First-principles data

We ran mBEEF on Mg$_3$Y$_2$Hf in P4/mmm and found that its formation enthalpy is 0.01 eV atom⁻¹.

We ran r2SCAN meta-GGA on CsKCd$_2$SPo$_2$ in Cm and found that its formation enthalpy is -0.89 eV atom⁻¹.